{"compound": "amorphous InGaZnO4 (cooled at 3 K/ps)", "system": "H atom (neighbours In at 1.77 Å (which has 4 O), In at 2.44 Å (5 O); nearest O at 2.47 and 2.50 Å) at an O vacancy holding one H (charge -1; as H on metal; the missing O was bonded to 1 In, 1 Ga and 2 Zn; nearest metals Ga at 1.7 Å, Zn at 1.9 Å, In at 2.4 Å, Zn at 2.5 Å and Ga at 3.5 Å)", "method": "r2SCAN", "remark": "such values missed their lab check, which had only other elements; a learned potential made the glass; it may ionize in a larger cell; metals trap two of the electrons, and in HSE06 such forms are almost never as stable as charge +1", "quadrupole coupling C_Q of ²H [MHz]": 0.057, "field-gradient asymmetry η": 0.05}
{"compound": "a-Ga2O3", "system": "H atom (of a hydroxyl; nearest O at 0.974 and 2.20 Å; its O has Ga at 2.01 Å (which has 5 O), Ga at 2.07 Å (5 O)) at interstitial H (charge +1; as a hydroxyl; nearest metals Ga at 2.5 Å, Ga at 2.6 Å, Ga at 2.6 Å, Ga at 3.2 Å and Ga at 3.3 Å)", "method": "LAK on r2SCAN geometries", "remark": "such values missed their lab check, which had only other elements; a learned potential made the glass", "quadrupole coupling C_Q of ²H [MHz]": 0.275, "field-gradient asymmetry η": 0.02}
{"compound": "amorphous ternary oxide containing indium and zinc in a mole ratio of 1 to 1", "system": "H atom (neighbours In at 1.81 Å (which has 5 O), In at 2.22 Å (4 O), In at 2.36 Å (4 O); nearest O at 2.42 and 2.84 Å; H at 2.25 Å) at an O vacancy holding two H (charge 0; as two H on metals; the missing O was bonded to 4 In; nearest metals In at 2.1 Å, In at 2.2 Å, In at 2.2 Å, In at 2.3 Å and Zn at 3.5 Å)", "method": "LAK on r2SCAN geometries", "remark": "such values missed their lab check, which had only other elements; a learned potential made the glass", "quadrupole coupling C_Q of ²H [MHz]": 0.058, "field-gradient asymmetry η": 0.26}
{"compound": "a-InGaZnO (In:Ga:Zn = 1:1:4)", "system": "H atom (neighbours Ga at 1.61 Å (which has 3 O), Zn at 2.04 Å (4 O), Zn at 2.21 Å (4 O); nearest O at 2.52 and 2.60 Å) at an O vacancy holding two H (charge 0; as two H on metals; the missing O was bonded to 2 Ga and 1 Zn; nearest metals Zn at 1.9 Å, Ga at 1.9 Å, Ga at 2.1 Å, Ga at 3.0 Å and Ga at 3.1 Å)", "method": "r2SCAN", "remark": "such values missed their lab check, which had only other elements; a learned potential made the glass; includes a lasting rearrangement of the glass", "quadrupole coupling C_Q of ²H [MHz]": 0.064, "field-gradient asymmetry η": 0.20}
{"compound": "amorphous In-Ga oxide (In:Ga = 1:1)", "system": "H atom (of a hydroxyl; nearest O at 1.022 and 1.50 Å; its O has Ga at 1.94 Å (which has 5 O), In at 2.18 Å (6 O), In at 2.54 Å (6 O)) at interstitial H (charge +1; as a hydroxyl; nearest metals Ga at 2.4 Å, Ga at 2.5 Å, In at 2.5 Å, In at 2.6 Å and Ga at 3.1 Å)", "method": "LAK on r2SCAN geometries", "remark": "such values missed their lab check, which had only other elements; a learned potential made the glass", "quadrupole coupling C_Q of ²H [MHz]": 0.136, "field-gradient asymmetry η": 0.06}
{"compound": "a-InGaZnO (In:Ga:Zn = 10:1:1)", "system": "H atom (neighbours In at 1.85 Å (which has 5 O), In at 2.14 Å (4 O); nearest O at 2.56 and 2.78 Å) at an O vacancy holding one H (charge -1; as H on metal; the missing O was bonded to 3 In; nearest metals In at 2.1 Å, In at 2.1 Å, In at 3.1 Å, In at 3.6 Å and Ga at 3.7 Å)", "method": "HSE06 on r2SCAN geometries", "remark": "such values missed their lab check, which had only other elements; a learned potential made the glass; it may ionize in a larger cell; metals trap two of the electrons, and in HSE06 such forms are almost never as stable as charge +1; includes a lasting rearrangement of the glass", "quadrupole coupling C_Q of ²H [MHz]": 0.039, "field-gradient asymmetry η": 0.50}
{"compound": "amorphous In-Ga-Zn oxide (In:Ga:Zn = 5:1:3)", "system": "H atom (of a hydroxyl; nearest O at 1.000 and 1.63 Å; its O has In at 2.21 Å (which has 6 O), In at 2.25 Å (5 O), In at 2.37 Å (6 O)) at interstitial H (charge +1; as a hydroxyl; nearest metals Zn at 2.3 Å, In at 2.6 Å, In at 2.7 Å, In at 2.8 Å and In at 2.9 Å)", "method": "r2SCAN", "remark": "such values missed their lab check, which had only other elements; a learned potential made the glass", "quadrupole coupling C_Q of ²H [MHz]": 0.193, "field-gradient asymmetry η": 0.05}
{"compound": "a-In2O3", "system": "H atom (of a hydroxyl; nearest O at 0.990 and 1.82 Å; its O has In at 2.20 Å (which has 5 O), In at 2.24 Å (6 O), In at 2.35 Å (6 O)) at interstitial H (charge -1; as a hydroxyl; nearest metals In at 2.6 Å, In at 2.7 Å, In at 2.8 Å, In at 2.9 Å and In at 3.0 Å)", "method": "r2SCAN", "remark": "such values missed their lab check, which had only other elements; a learned potential made the glass; metals trap two of the electrons, and in HSE06 such forms are almost never as stable as charge +1; includes a lasting rearrangement of the glass", "quadrupole coupling C_Q of ²H [MHz]": 0.220, "field-gradient asymmetry η": 0.05}
{"compound": "a-InGaZnO (In:Ga:Zn = 1:4:1)", "system": "H atom (neighbours Ga at 1.54 Å (which has 3 O); nearest O at 2.31 and 2.63 Å) at an O vacancy holding one H (charge -1; as H on metal; the missing O was bonded to 1 In and 2 Ga; nearest metals Ga at 1.5 Å, In at 1.6 Å, Ga at 2.3 Å, Ga at 3.3 Å and Zn at 3.6 Å)", "method": "LAK on r2SCAN geometries", "remark": "such values missed their lab check, which had only other elements; a learned potential made the glass; metals trap two of the electrons, and in HSE06 such forms are almost never as stable as charge +1", "quadrupole coupling C_Q of ²H [MHz]": 0.083, "field-gradient asymmetry η": 0.08}
{"compound": "a-InGaZnO (In:Ga:Zn = 2:1:1)", "system": "H atom (neighbours Zn at 1.64 Å (which has 3 O), In at 1.98 Å (6 O), In at 2.44 Å (6 O); nearest O at 2.54 and 2.61 Å) at interstitial H (charge -1; as H on metal; nearest metals Zn at 1.6 Å, In at 2.0 Å, In at 2.4 Å, Zn at 2.8 Å and Ga at 3.7 Å)", "method": "HSE06 on r2SCAN geometries", "remark": "such values missed their lab check, which had only other elements; a learned potential made the glass; usually not the lowest form at this charge; includes a lasting rearrangement of the glass", "quadrupole coupling C_Q of ²H [MHz]": 0.064, "field-gradient asymmetry η": 0.41}
{"compound": "a-InGaZnO (In:Ga:Zn = 1:1:2)", "system": "H atom (neighbours Ga at 1.60 Å (which has 3 O), Ga at 1.82 Å (4 O), Zn at 2.24 Å (4 O); nearest O at 2.47 and 2.74 Å) at an O vacancy holding one H (charge +1; as H on metal; the missing O was bonded to 2 Ga and 1 Zn; nearest metals Ga at 1.7 Å, Ga at 1.9 Å, Zn at 2.0 Å, In at 3.2 Å and Zn at 3.4 Å)", "method": "r2SCAN", "remark": "such values missed their lab check, which had only other elements; a learned potential made the glass", "quadrupole coupling C_Q of ²H [MHz]": 0.083, "field-gradient asymmetry η": 0.32}
{"compound": "a-InGaZnO (In:Ga:Zn = 1:3:6)", "system": "H atom (of a hydroxyl; nearest O at 0.975 and 2.09 Å; its O has Ga at 1.98 Å (which has 4 O), Zn at 2.07 Å (5 O), Zn at 2.10 Å (4 O)) at interstitial H (charge -1; as a hydroxyl; nearest metals Ga at 2.4 Å, Zn at 2.5 Å, Zn at 2.6 Å, Zn at 2.7 Å and Ga at 2.9 Å)", "method": "HSE06 on r2SCAN geometries", "remark": "such values missed their lab check, which had only other elements; a learned potential made the glass; metals trap two of the electrons, and in HSE06 such forms are almost never as stable as charge +1; includes a lasting rearrangement of the glass", "quadrupole coupling C_Q of ²H [MHz]": 0.272, "field-gradient asymmetry η": 0.05}
{"compound": "amorphous ternary oxide containing gallium and zinc in a mole ratio of 1 to 5", "system": "H atom (neighbours Zn at 1.56 Å (which has 3 O), Zn at 1.74 Å (3 O); nearest O at 2.72 and 2.85 Å) at an O vacancy holding one H (charge -1; as H on metal; the missing O was bonded to 4 Zn; nearest metals Zn at 1.7 Å, Zn at 2.1 Å, Zn at 2.2 Å, Zn at 2.7 Å and Ga at 3.1 Å)", "method": "LAK on r2SCAN geometries", "remark": "such values missed their lab check, which had only other elements; a learned potential made the glass; it may ionize in a larger cell; metals trap two of the electrons, and in HSE06 such forms are almost never as stable as charge +1", "quadrupole coupling C_Q of ²H [MHz]": 0.073, "field-gradient asymmetry η": 0.39}
{"compound": "amorphous In-Ga-Zn oxide (In:Ga:Zn = 1:2:1)", "system": "H atom (of a hydroxyl; nearest O at 0.975 and 1.82 Å; its O has Ga at 1.93 Å (which has 5 O), In at 2.33 Å (4 O)) at interstitial H (charge -1; as a hydroxyl; nearest metals Ga at 2.5 Å, Ga at 2.6 Å, Zn at 2.6 Å, In at 2.8 Å and Ga at 2.8 Å)", "method": "LAK on r2SCAN geometries", "remark": "such values missed their lab check, which had only other elements; a learned potential made the glass; it may ionize in a larger cell; metals trap two of the electrons, and in HSE06 such forms are almost never as stable as charge +1", "quadrupole coupling C_Q of ²H [MHz]": 0.253, "field-gradient asymmetry η": 0.04}
{"compound": "amorphous In-Ga-Zn oxide (In:Ga:Zn = 2:2:1)", "system": "H atom (of a hydroxyl; nearest O at 0.986 and 1.69 Å; its O has Ga at 1.83 Å (which has 4 O), In at 2.18 Å (5 O)) at interstitial H (charge +1; as a hydroxyl; nearest metals Ga at 2.3 Å, Ga at 2.5 Å, Zn at 2.6 Å, In at 2.7 Å and Zn at 3.2 Å)", "method": "r2SCAN", "remark": "such values missed their lab check, which had only other elements; a learned potential made the glass", "quadrupole coupling C_Q of ²H [MHz]": 0.224, "field-gradient asymmetry η": 0.08}
{"compound": "a-InGaZnO (In:Ga:Zn = 1:3:2)", "system": "H atom (of a hydroxyl; nearest O at 0.969 and 2.21 Å; its O has Ga at 1.87 Å (which has 5 O)) at interstitial H (charge -1; as a hydroxyl; nearest metals Ga at 2.4 Å, Zn at 2.6 Å, In at 3.0 Å, Ga at 3.1 Å and Zn at 3.3 Å)", "method": "HSE06 on r2SCAN geometries", "remark": "such values missed their lab check, which had only other elements; a learned potential made the glass; metals trap two of the electrons, and in HSE06 such forms are almost never as stable as charge +1; includes a lasting rearrangement of the glass", "quadrupole coupling C_Q of ²H [MHz]": 0.290, "field-gradient asymmetry η": 0.09}
{"compound": "amorphous In-Ga-Zn oxide (In:Ga:Zn = 4:1:1)", "system": "H atom (of a hydroxyl; nearest O at 0.969 and 2.06 Å; its O has Ga at 1.91 Å (which has 4 O), In at 2.24 Å (6 O)) at interstitial H (charge -1; as a hydroxyl; nearest metals Ga at 2.4 Å, In at 2.6 Å, In at 2.7 Å, In at 2.8 Å and In at 3.2 Å)", "method": "HSE06 on r2SCAN geometries", "remark": "such values missed their lab check, which had only other elements; a learned potential made the glass; metals trap two of the electrons, and in HSE06 such forms are almost never as stable as charge +1; includes a lasting rearrangement of the glass", "quadrupole coupling C_Q of ²H [MHz]": 0.287, "field-gradient asymmetry η": 0.05}
{"compound": "a-InGaZnO (In:Ga:Zn = 3:2:1)", "system": "H atom (of a hydroxyl; nearest O at 0.984 and 1.89 Å; its O has Ga at 2.05 Å (which has 6 O), In at 2.26 Å (5 O), In at 2.54 Å (5 O)) at interstitial H (charge +1; as a hydroxyl; nearest metals Ga at 2.4 Å, In at 2.6 Å, Zn at 2.6 Å, Ga at 2.8 Å and In at 3.1 Å)", "method": "r2SCAN", "remark": "such values missed their lab check, which had only other elements; a learned potential made the glass", "quadrupole coupling C_Q of ²H [MHz]": 0.241, "field-gradient asymmetry η": 0.01}
{"compound": "amorphous In-Ga-Zn oxide (In:Ga:Zn = 3:1:2)", "system": "H atom (of a hydroxyl; nearest O at 0.977 and 1.90 Å; its O has Zn at 2.05 Å (which has 4 O), In at 2.39 Å (4 O), In at 2.64 Å (6 O)) at interstitial H (charge -1; as a hydroxyl; nearest metals Zn at 2.3 Å, Zn at 2.5 Å, In at 2.6 Å, In at 2.6 Å and In at 2.9 Å)", "method": "r2SCAN", "remark": "such values missed their lab check, which had only other elements; a learned potential made the glass; it may ionize in a larger cell; metals trap two of the electrons, and in HSE06 such forms are almost never as stable as charge +1", "quadrupole coupling C_Q of ²H [MHz]": 0.258, "field-gradient asymmetry η": 0.06}
{"compound": "a-InGaZnO (In:Ga:Zn = 3:1:1)", "system": "H atom (of a hydroxyl; nearest O at 1.005 and 1.50 Å; its O has Zn at 2.14 Å (which has 4 O), In at 2.16 Å (6 O), In at 2.22 Å (6 O)) at interstitial H (charge -1; as a hydroxyl; nearest metals Zn at 2.5 Å, Ga at 2.5 Å, Zn at 2.5 Å, In at 2.6 Å and In at 2.8 Å)", "method": "r2SCAN", "remark": "such values missed their lab check, which had only other elements; a learned potential made the glass; it may ionize in a larger cell; metals trap two of the electrons, and in HSE06 such forms are almost never as stable as charge +1; includes a lasting rearrangement of the glass", "quadrupole coupling C_Q of ²H [MHz]": 0.177, "field-gradient asymmetry η": 0.06}
{"compound": "amorphous ternary oxide containing indium and gallium in a mole ratio of 3 to 1", "system": "H atom (of a hydroxyl; nearest O at 0.968 and 2.55 Å; its O has In at 2.14 Å (which has 6 O), In at 2.31 Å (6 O)) at interstitial H (charge -1; as a hydroxyl; nearest metals In at 2.6 Å, Ga at 2.8 Å, Ga at 2.8 Å, In at 2.9 Å and Ga at 3.0 Å)", "method": "r2SCAN", "remark": "such values missed their lab check, which had only other elements; a learned potential made the glass; it may ionize in a larger cell; metals trap two of the electrons, and in HSE06 such forms are almost never as stable as charge +1", "quadrupole coupling C_Q of ²H [MHz]": 0.298, "field-gradient asymmetry η": 0.01}
{"compound": "amorphous In-Zn oxide (In:Zn = 1:3)", "system": "H atom (of a hydroxyl; nearest O at 0.968 and 2.22 Å; its O has Zn at 2.05 Å (which has 4 O), Zn at 2.09 Å (4 O), Zn at 2.13 Å (5 O)) at interstitial H (charge +1; as a hydroxyl; nearest metals Zn at 2.3 Å, Zn at 2.4 Å, Zn at 2.5 Å, Zn at 2.6 Å and Zn at 2.7 Å)", "method": "HSE06 on r2SCAN geometries", "remark": "such values missed their lab check, which had only other elements; a learned potential made the glass", "quadrupole coupling C_Q of ²H [MHz]": 0.298, "field-gradient asymmetry η": 0.01}